Simulation summary

Task: estimate the PBE+U result for MnNaRbO2 in #66.
Answer: net magnetization 0.00 μ_B/atom

Q: What does GGA-PBEsol give for an isolated sheet of VTiS4 (on the lattice of HfVS4)?
A: The net magnetization is 0.17 μ_B/atom.

Task: estimate the GGA-PBE result for NiIrLu2 in #225 (on the lattice of Dy2IrNi).
Answer: net magnetization 0.00 μ_B/atom

Task: estimate the GGA-PBEsol result for Ni2PtFe in #51 (+3% biaxial strain in the (100) plane).
Answer: net magnetization 1.18 μ_B/atom

Q: What does r²SCAN give for V4MoSr5O15 in #12?
A: The net magnetization is 0.24 μ_B/atom.

Q: What does LDA give for FeRbCl3 in #194 (-2% biaxial strain in the (0001) plane)?
A: The net magnetization is 0.80 μ_B/atom.

Q: What does RPBE give for SnFeCu2S4 in #121 (+1.5% uniaxial strain along [110])?
A: The net magnetization is 0.49 μ_B/atom.

Q: What does LDA give for CuNi in #164 (on the lattice of NiPt)?
A: The net magnetization is 0.24 μ_B/atom.